Cs4AuHCl2 in P2/m / MS-PBEl / calculated maximum bandgap in the neighbourhood of the Fermi energy 2.902 eV / calculated ε(lowest unoccupied) − ε(highest occupied) 2.902 eV